DFT results

## clean Si-Co-Si trilayer-terminated CoSi2(111), surface Co atom (bonded to 7 Si, and to W of the adsorbate; 0.4 Å below the adsorbate-free surface's top heavy atom) beside intact adsorbed WCl5, coverage 0.91 per nm²
RPBE ΔSCF on r2SCAN+rVV10 geometries results
remark: its lab check passed, but had no case like this; may be in another magnetic state; at best metastable, as a reacted form is lower
Co 2p3/2 CLS relative to the substrate component: 0.08 eV

## adsorbate-free Co(0001), surface Co atom (bonded to H and 9 Co, and to B of the adsorbate; 0.1 Å above the adsorbate-free surface's top heavy atom; one of 2 alike) beside the adsorbed product of the step BH3 → BH2* + H*, coverage 1.19 per nm²
PBEsol ΔSCF on r2SCAN+rVV10 geometries results
remark: its lab check passed, but had no case like this; the product may have lower forms; about the mean of a spin-split line
Co 2p3/2 CLS relative to the substrate component: -0.12 eV